Computed values

We ran PBEsol on half-Heusler FeTaSb in #216 and found that its bulk modulus is 193 GPa.

When cubic perovskite BaSiO3 is calculated with r2SCANh, the calculated band gap is 3.3 eV.

When orthorhombic Al2GaIn2Sb5 in #44 is calculated with PET-MAD-S 1.6+D3(BJ) (machine-learned potential) (remark: without LO-TO splitting), the highest zone-center phonon is 324 cm⁻¹.

We ran LDA on ScBiV2O8 in I-4m2 and found that its electron effective mass is 1.22 electron masses.

We ran PBEsol on orthorhombic Pd3Nb2 in #71 and found that its formation energy is -0.4 eV per atom.

When monoclinic CuF3 in #12 is calculated with PBEsol+D3(BJ), the largest spin moment on one atom is 0.147 μB.

We ran HSE06 on Pd2Ag2Zn in I4/mmm and found that its formation energy is -0.4 eV per atom.

When cubic GaCoRuTi in #216 is calculated with HSEsol (remark: doubtful), the calculated smallest direct gap is 0.406 eV.

When TiNbCo6 in P4/mmm is calculated with r2SCAN+rVV10 (remark: doubtful), the formation energy is -0.1 eV per atom.

We ran r2SCAN on trigonal Ti2Hf2CN3 in #156 and found that its resistivity from phonons at 300 K (in the basal plane) is 47.23 μΩ cm, its resistivity from phonons at 300 K (along c) is 19.54 μΩ cm, its electron-phonon coupling constant λ is 0.582 and its electrons' mean free path at 300 K is 4.810 nm.

When tetragonal Zn2MgO3 in #139 (-1.6% (001) biaxial strain) is calculated with r2SCAN, the energy relative to the unstrained cell is 4.621 meV/atom and the mean in-plane stress, positive in tension is -4.973 GPa.

When rhombohedral In4Au2Cu in #166 is calculated with r2SCAN, the density is 9.955 g/cm³, the mean distance to the nearest neighbour is 2.689 Å, the lattice constant a is 4.376 Å, the lattice constant c is 27.67 Å and the mean distance from the Cu site to its 8 nearest neighbours is 2.729 Å.